First-principles data

crystal, system, method, remark, result
"SiOCH model surface of methylated a-SiO2 (2.8 Si-CH3/nm², 1.4 OH/nm²)", "reaction CH3O3S* + H2 → MeSO3H + H* at a full inhibitor layer of methanesulfonic acid (bound by MeSO3H + OH* → CH3SO3* + H2O; 0.7 per nm²), supercell area 1.45 nm², p_gas = 10 Pa", transition-state theory on optB88-vdW//r2SCAN+rVV10, r2SCAN+rVV10 missed its lab check on layers' densities and losses; one patch of a glass that a learned potential made; the slab may have a lower form, "log10(net TOF / s⁻¹) at 150 °C, without competing reactions -19.4; log10(net TOF / s⁻¹) at 250 °C, without competing reactions -15.3; log10(net TOF / s⁻¹) at 350 °C, without competing reactions -12.5; log10(net TOF / s⁻¹) at 450 °C, without competing reactions -10.5"
amorphous HfO2 with 6.7 OH per nm², "reaction [C2H5O]* + Hf(NMe2)4 → NMe2* + [C2H5O]Hf(NMe2)3 (Hf(NMe2)4 = tetrakis(dimethylamido)hafnium) at a full inhibitor layer of ethanol (bound by EtOH + OH* → C2H5O* + H2O; 5.9 per nm²), 1.19 nm² cell, gas at 10 Pa", transition-state theory on optB88-vdW//r2SCAN+rVV10, "not checked against measurements; from a constrained structure, not a true saddle; one patch of a glass that a learned potential made; with estimated vibrations", "log10(net TOF / s⁻¹) at 150 °C, without competing reactions -27.6; log10(net TOF / s⁻¹) at 250 °C, without competing reactions -23.8; log10(net TOF / s⁻¹) at 350 °C, without competing reactions -21.2"
amorphous Al2O3 with 7.2 OH per nm², "reaction MoCl5 → MoCl4* + Cl* at a full inhibitor layer of butanoic acid (bound by nPrCOOH + OH* → C4H7O2* + H2O; 4.5 per nm²), 1.11 nm² cell, gas at 10 Pa", transition-state theory on r2SCAN+rVV10, "not checked against measurements; from a constrained structure, not a true saddle; one patch of a glass that a learned potential made; the final products' energy is unknown; the slab has a lower form; with estimated vibrations", "log10(net TOF / s⁻¹) at 250 °C, without competing reactions -27.4; log10(net TOF / s⁻¹) at 400 °C, without competing reactions -21.8; log10(net TOF / s⁻¹) at 550 °C, without competing reactions -18.3"
hydroxylated monoclinic ZrO2(-111) with 4.5 bridging OH nm⁻², "reaction O-H* + HfCp2Me2 → O-Hf(C5H5)2Me* + CH4 (HfCp2Me2 = bis(cyclopentadienyl)dimethylhafnium), supercell area 1.33 nm², p_gas = 10 Pa", transition-state theory on rev-vdW-DF2//r2SCAN+rVV10, this method missed its lab check on sticking probabilities; includes a rearrangement of the surface, "log10(net TOF / s⁻¹) at 150 °C, without competing reactions 3.0; log10(net TOF / s⁻¹) at 250 °C, without competing reactions 2.0; log10(net TOF / s⁻¹) at 350 °C, without competing reactions 1.3; log10(net TOF / s⁻¹) at 450 °C, without competing reactions 0.9"
bare Ru(0001) surface, "reaction Si(nBu)(OH)3 → Si(nBu)(OH)2* + OH* (Si(nBu)(OH)3 = butyltrihydroxysilane), supercell area 1.01 nm², p_gas = 10 Pa", transition-state theory on optB88-vdW//r2SCAN+rVV10, "r2SCAN+rVV10 missed its lab check on sticking probabilities; the product can fall back, so it assumes a further step that takes 1 s", "log10(net TOF / s⁻¹) at 150 °C, without competing reactions 0.6; log10(net TOF / s⁻¹) at 250 °C, without competing reactions -1.4; log10(net TOF / s⁻¹) at 350 °C, without competing reactions -3.8; log10(net TOF / s⁻¹) at 450 °C, without competing reactions -5.5"
amorphous TiO2 film surface with an areal OH density of 4.1/nm², "reaction O-H* + Ru(tmm)(CO)3 → O-Ru(CO)3(tmm·H)* (Ru(tmm)(CO)3 = tricarbonyl(trimethylenemethane)ruthenium) at a full inhibitor layer of pyridine (bound by pyridine + H* → C5H6N*; 1.4 per nm²), less one molecule per cell,, supercell area 1.46 nm², p_gas = 10 Pa", transition-state theory on rev-vdW-DF2//r2SCAN+rVV10, "not checked against measurements; one patch of a glass that a learned potential made; the product can fall back, so it assumes a further step that takes 1 s; with estimated vibrations", "log10(net TOF / s⁻¹) at 150 °C, without competing reactions -6.1; log10(net TOF / s⁻¹) at 250 °C, without competing reactions -7.5; log10(net TOF / s⁻¹) at 350 °C, without competing reactions -8.5"
amorphous Si3N4 with surface densities of 4.3 NH2 and 4.3 NH per nm², "reaction [C2H3O2]* + Hf(NMe2)4 → NMe2* + [C2H3O2]Hf(NMe2)3 (Hf(NMe2)4 = tetrakis(dimethylamido)hafnium) at a full inhibitor layer of acetic acid (bound by AcOH + NH2* → C2H3O2* + NH3; 4.3 per nm²), less one molecule per cell,, supercell area 1.16 nm², p_gas = 10 Pa", transition-state theory on r2SCAN+rVV10, "not checked against measurements; from a constrained structure, not a true saddle; its edge-sharing tetrahedra may be unusually reactive; one patch of a glass that a learned potential made; the separated products may be too high; the slab has a lower form; with estimated vibrations", "log10(net TOF / s⁻¹) at 150 °C, without competing reactions -8.5; log10(net TOF / s⁻¹) at 250 °C, without competing reactions -7.8; log10(net TOF / s⁻¹) at 350 °C, without competing reactions -7.3"
bare Co(0001) surface, "reaction [C2H5O]* + Hf(NMe2)4 → NMe2* + [C2H5O]Hf(NMe2)3 (Hf(NMe2)4 = tetrakis(dimethylamido)hafnium) at a full inhibitor layer of ethanol (bound by EtOH → C2H5O* + ½ H2; 5.4 per nm²), supercell area 1.47 nm², p_gas = 10 Pa", transition-state theory on optB88-vdW//r2SCAN+rVV10, not checked against measurements; an unconfirmed saddle; the separated products may be too high; with estimated vibrations, "log10(net TOF / s⁻¹) at 150 °C, without competing reactions -23.0; log10(net TOF / s⁻¹) at 250 °C, without competing reactions -19.6; log10(net TOF / s⁻¹) at 350 °C, without competing reactions -17.3"
bare Mo(110) surface, "reaction Ru(tmm)(CO)3 → C7H5O3Ru* + H* (by C-H scission; Ru(tmm)(CO)3 = tricarbonyl(trimethylenemethane)ruthenium), supercell area 1.12 nm², p_gas = 10 Pa", transition-state theory on rev-vdW-DF2//r2SCAN+rVV10, this method missed its lab check on sticking probabilities; assumes that the H is carried off; the adsorbed molecule has a nearly broken bond; with estimated vibrations, "log10(net TOF / s⁻¹) at 150 °C, without competing reactions 4.2; log10(net TOF / s⁻¹) at 250 °C, without competing reactions 4.2; log10(net TOF / s⁻¹) at 350 °C, without competing reactions 4.1; log10(net TOF / s⁻¹) at 450 °C, without competing reactions 4.1"
Si(100)-(2×1):H with one H per dimer atom, "reaction Si-H* + PCl3 → Si-Cl* + PHCl2, supercell area 1.18 nm², p_gas = 10 Pa", transition-state theory on rev-vdW-DF2//r2SCAN+rVV10, this method missed its lab check on sticking probabilities, "log10(net TOF / s⁻¹) at 150 °C, without competing reactions -9.3; log10(net TOF / s⁻¹) at 250 °C, without competing reactions -7.4; log10(net TOF / s⁻¹) at 350 °C, without competing reactions -6.1; log10(net TOF / s⁻¹) at 450 °C, without competing reactions -5.1"
Cu2O(100) with 5.6 bridging OH per nm² (a model of copper's native oxide), "reaction Ru(tmm)(CO)3 → Ru(tmm)(CO)2* + CO (Ru(tmm)(CO)3 = tricarbonyl(trimethylenemethane)ruthenium) at a full inhibitor layer of bis(dimethylamino)dimethylsilane (bound by SiMe2(NMe2)2 + H* → SiC4H12N* + C2H7N; 1.4 per nm²), 1.43 nm² cell, gas at 10 Pa", transition-state theory on optB88-vdW//r2SCAN+rVV10, not checked against measurements; with estimated vibrations, "log10(net TOF / s⁻¹) at 150 °C, without competing reactions -14.6; log10(net TOF / s⁻¹) at 250 °C, without competing reactions -12.0; log10(net TOF / s⁻¹) at 350 °C, without competing reactions -10.3"
bare Cu(111), "reaction [C2H3O2]* + HfCl4 → Cl* + [C2H3O2]HfCl3* at a full inhibitor layer of acetic acid (bound by AcOH → C2H3O2* + ½ H2; 6.7 per nm²), less one molecule per cell,, 1.48 nm² cell, gas at 10 Pa", transition-state theory on optB88-vdW//r2SCAN+rVV10, "not checked against measurements; a higher saddle may lie on the way; from a constrained structure, not a true saddle; the product can fall back, so it assumes a further step that takes 1 s; with estimated vibrations", "log10(net TOF / s⁻¹) at 150 °C, without competing reactions -4.4; log10(net TOF / s⁻¹) at 250 °C, without competing reactions -3.5; log10(net TOF / s⁻¹) at 350 °C, without competing reactions -3.0"
bare W(110) surface, "reaction Ru(EtCp)2 → Ru(EtCp)* + EtCp* (Ru(EtCp)2 = bis(ethylcyclopentadienyl)ruthenium) at a full inhibitor layer of ethanol (bound by EtOH → C2H5O* + ½ H2; 6.7 per nm²), supercell area 1.48 nm², p_gas = 10 Pa", transition-state theory on optB88-vdW//r2SCAN+rVV10, "not checked against measurements; from a constrained structure, not a true saddle; the final products' energy is unknown; the inhibitors move aside, over an unknown barrier; with estimated vibrations", "log10(net TOF / s⁻¹) at 150 °C, without competing reactions -82.8; log10(net TOF / s⁻¹) at 250 °C, without competing reactions -67.4; log10(net TOF / s⁻¹) at 350 °C, without competing reactions -56.8"
amorphous Ta2O5 film surface with an areal OH density of 4.7/nm², "reaction [C6H6N]* + Ru(tmm)(CO)3 → [C6H6N]Ru(tmm)(CO)2* + CO (Ru(tmm)(CO)3 = tricarbonyl(trimethylenemethane)ruthenium) at a full inhibitor layer of aniline (bound by aniline + OH* → C6H6N* + H2O; 3.9 per nm²), less one molecule per cell,, supercell area 1.27 nm², p_gas = 10 Pa", transition-state theory on ωB97M-V//r2SCAN+rVV10, "not checked against measurements; from a constrained structure, not a true saddle; one patch of a glass that a learned potential made; the slab has a lower form; with estimated vibrations", "log10(net TOF / s⁻¹) at 150 °C, without competing reactions -20.2; log10(net TOF / s⁻¹) at 250 °C, without competing reactions -16.6; log10(net TOF / s⁻¹) at 350 °C, without competing reactions -14.1"
amorphous WO3 with 4.1 OH per nm² (a model of tungsten's native oxide), "reaction O-[C3H9Si]* + MoCl5 → O-MoCl4* + [C3H9Si]Cl at a full inhibitor layer of (dimethylamino)trimethylsilane (bound by SiMe3(NMe2) + H* → SiC3H9* + C2H7N; 2.7 per nm²), 1.46 nm² cell, gas at 10 Pa", transition-state theory on r2SCAN+rVV10, "not checked against measurements; a surface atom is drawn up, over an unknown barrier; an unconfirmed saddle; one patch of a glass that a learned potential made; with estimated vibrations", "log10(net TOF / s⁻¹) at 250 °C, without competing reactions -20.6; log10(net TOF / s⁻¹) at 400 °C, without competing reactions -16.3; log10(net TOF / s⁻¹) at 550 °C, without competing reactions -13.6"
"bare cubic TaN(100), distorted", "reaction HfI4 → HfI3* + I*, supercell area 1.54 nm², p_gas = 10 Pa", transition-state theory on r2SCAN+rVV10, "this method missed its lab check on sticking probabilities; a structure isn't fully relaxed; its electronic state is in doubt; the ideal slab's distortion is peculiar to this cell; the product can fall back, so it assumes a further step that takes 1 s; the product is barely a minimum", "log10(net TOF / s⁻¹) at 150 °C, without competing reactions -7.1; log10(net TOF / s⁻¹) at 250 °C, without competing reactions -5.6; log10(net TOF / s⁻¹) at 350 °C, without competing reactions -4.6; log10(net TOF / s⁻¹) at 450 °C, without competing reactions -3.9"